At the r2SCAN+rVV10 level, aluminum and phosphorus co-doped tetragonal-phase Hf0.5Zr0.5O2 (P42/nmc), at 6.25% and 6.25% of cation sites, respectively (stress-free, one quasi-random Hf14Zr14Al2P2O64 cell) (remark: this method missed its lab check; the tetragonal cell is distorted, and is tetragonal only on average) shows an energy difference from the polar Pca2_1 phase, E − E(Pca2_1) of -99.8 meV per formula unit.
According to r2SCAN ΔSCF, a Si substitutional on Zr adjacent to a Si substitutional on Zr (SiZr–SiZr) in monoclinic zirconia (P21/c) (charge 0, atom: Si with 6 O at 1.76 to 1.88 Å, part of the defect) (remark: such values missed their lab check; the frozen core may make Si's shifts 10 to 20% too large) has a Si 2p binding energy minus that of silicon substituting for zirconium in charge state 0 of 0.19 eV, an initial-state contribution to the Si 2p core-level shift relative to substitutional Si on the Zr site in charge state 0 of 0.43 eV and a final-state relaxation contribution to the Si 2p BE shift (reference: Si on the Zr sublattice at charge 0) of -0.24 eV.
At the DFT-HSE06 level, interstitial Be in diamond cubic Si (Fd-3m) (charge +1, spin 1/2, about D3d symmetry, nucleus: Si with 4 Si at 2.35 to 2.36 Å, 3.56 Å from the atom with the most spin, mean of 2 alike) shows a spin density integrated over the atom's Voronoi cell of 0.012 electrons, a s-projected spin magnetization within the atom's PAW sphere of 0.005 electrons, a p-projected spin magnetization within the atom's PAW sphere of -0.001 electrons and an atomic d spin population ρd (PAW sphere) of 0.001 electrons.
At the binary-encounter-Bethe (BEB) theory on G0W0 levels//ωB97X-D3(BJ) level, gaseous BHBr2 (name: dibromoborane) (remark: not checked against measurements) shows a total electron-impact ionization cross section at 12 eV of 0.346 Å², a total electron-impact ionization cross section at 15 eV of 1.93 Å², a total electron-impact ionization cross section at 20 eV of 4.67 Å², a total electron-impact ionization cross section at 30 eV of 8.06 Å², a total electron-impact ionization cross section at 50 eV of 10.3 Å² and a total electron-impact ionization cross section at 70 eV of 10.5 Å².
According to rev-vdW-DF2, the band of the Ge-H stretch of GeH bonded to three Ge (2 modes per cell) beside the reacting site before the step BH3(g) → BH2* + H* (at two bonded surface atoms (bare Ge and bare Ge)) on Ge(110) surface with all other sites capped by H (1.4 nm² cell) has a harmonic band position averaged over modes with intensities as weights of 1938 cm^-1.
At the optB88-vdW//rev-vdW-DF2 level, the reaction Mo(NH3)Cp2* → Mo(NH3)(Cp)* + (Cp)* on Mo/N-terminated β-Mo2N(001) (remark: the same calculation in rev-vdW-DF2 missed its lab check; an adsorbate's ring lies on the surface, and has nearly left its metal; the barrier may be far too high, as the path may not begin at the reactant's lowest pose; no saddle was found on the path) shows an activation energy along the proposed path, from the adsorbed reactant of 0.29 eV.
At the DFT-r2SCAN level, interstitial hydrogen in amorphous indium tungsten oxide (In:W = 14:1) (charge -1, as a hydroxyl whose O is bonded to In at 2.18 Å, In at 2.27 Å, with the next O 1.79 Å from H) (remark: a learned potential made the glass; this method's wavenumbers just missed their lab check) shows a harmonic O–H stretch wavenumber of 3224 cm^-1, an O-H bond length of 0.990 Å and a Bader charge on H of 0.60 e.
According to rev-vdW-DF2, atomic Cl adsorbed on Si-terminated CoSi2(111) precovered with 0.7 iPr-dad per nm² (1.49 nm² cell, iPr-dad: 1,4-diisopropyl-1,4-diazabutadiene) has a Bader charge on the adsorbate (net) of -0.74 e, a ΔΦ_ads of 0.17 eV and a highest-frequency harmonic mode of the adsorbate of 290 cm^-1.
At the r2SCAN+rVV10 level, zinc and titanium co-doped AlN, hexagonal BN-like polymorph with planarity enforced, 8.33% and 8.33% of cation sites respectively (clamped to the wurtzite phase's (0001) plane at -3% biaxial strain, one quasi-random Al40Zn4Ti4N48 cell) shows an Al effective coordination number of 3.2, an average bond length lav of Al of 1.763 Å, a Zn effective coordination number of 3.0, an average bond length lav of Zn of 1.845 Å, a Ti effective coordination number of 3.5 and an average bond length lav of Ti of 1.831 Å.
At the DFT-HSE06 level, a Fe substitutional on Al (FeAl) in wurtzite aluminum nitride (P63mc) (net spin 4 μB at charge +1 and 5 μB at charge 0) shows a transition level ε(+1/0) measured from the VBM of 0.41 eV and a donor ionization energy (+1/0) of 5.18 eV.
At the DFT-r2SCAN level, Ge at the coincidence interface of Ir(111) with O-terminated α-quartz SiO2(0001) (one solute atom per 0.83 nm², matched at 13:4 surface cells, rotated by 13.9°, SiO2 strained by -0.4% and -0.4%) (remark: this method missed its lab check; an idealized interface, with no sites tried inside the SiO2; the partner has distorted; may depend strongly on the coverage; the fracture surfaces are metastable; the bare oxygen-rich face may have a lower form) shows a Rice-Wang embrittlement energy per solute atom, signed negative for embrittlers and positive for cohesion enhancers, solute ending up on the Ir fracture surface of 0.11 eV and a change in work of separation per unit area (solute on the Ir fracture surface) of 0.02 J/m^2.
According to ωB97X-D3(BJ), the saddle point for the gas-phase W(CH3)6 + SiH4 → W(SiH3)(CH3)5 + CH4 silylation reaction (singlet path) has a W···C separation in the bond undergoing cleavage of 2.33 Å, a W-C Mayer bond order (breaking bond) of 0.80, a H···Si separation in the bond undergoing cleavage of 1.70 Å, a H-Si Mayer bond order (breaking bond) of 0.35, an incipient W–Si bond distance of 2.69 Å and a Mayer bond order (MBO) of the W–Si bond being formed of 0.59.
At the LAK on r2SCAN geometries level, an In atom (bonded to 6 O; 3.75 Å from the defect) at an O vacancy (charge +2; the missing O was bonded to 3 In and 1 Zn; nearest metals In at 2.2 Å, In at 2.4 Å, In at 2.4 Å, Zn at 2.9 Å and Ga at 3.5 Å) in amorphous In-Ga-Zn-O (In:Ga:Zn = 2:1:1) (remark: such values missed their lab check, which had only other elements; a learned potential made the glass; includes a lasting rearrangement of the glass) shows a ¹¹⁵In NQCC (C_Q) of 83 MHz.
At the DFT-r2SCAN level, an In atom (bonded to 6 O; 3.93 Å from the defect) at interstitial H (charge -1; as H on metal; nearest metals Zn at 1.8 Å, In at 2.0 Å, Zn at 2.0 Å, Ga at 3.1 Å and Zn at 3.6 Å) in amorphous In-Ga-Zn-O (In:Ga:Zn = 1:3:2) (remark: not checked against measurements; a learned potential made the glass; usually not the lowest form at this charge; includes a lasting rearrangement of the glass; without the cell's charged background, about 0.2 eV higher per unit of positive charge; with the core hole its sign may differ) shows an initial-state In 1s core-level binding energy shift relative to the In average in the defect-free film of 0.24 eV and an initial-state ΔBE(In 1s) vs. the same atom without the defect of -0.03 eV.
At the HISS level, an O vacancy with added N near the interface of amorphous SiO2 on amorphous InGaZnO4 (3.1 Å into the amorphous InGaZnO4 from interface 2) (remark: one site in one model; not checked against measurements) shows a nitrogen binding energy (positive when bound, relative to the free atom) for a charge-conserving reaction at q = +1 of 3.13 eV, a nitrogen binding energy (positive when bound, relative to the free atom) for a charge-conserving reaction at q = 0 of 3.83 eV and a nitrogen binding energy (positive when bound, relative to the free atom) for EF at the bottom of the conduction band of amorphous InGaZnO4 of 4.87 eV.
According to DFT-r2SCAN, a-InGaZnO4:Cl_i (remark: a learned potential made the glass; not checked against measurements; a lower hop is often missed; one hop doesn't show how mobile it is) has a spread (standard deviation) across sites of the lowest one-hop diffusion barrier of Cl, charge -1 of 0.66 eV.